formula, symmetry, system, method, N(E) within ~0.4 eV of E_F [states/eV per atom]
ordered Hf1.5Zr0.5Rh, P4mm, "Ti on the Hf site (next to 5 Hf, 4 Rh and 4 Zr), substitution level 1/12", DFT (r2SCAN), 0.728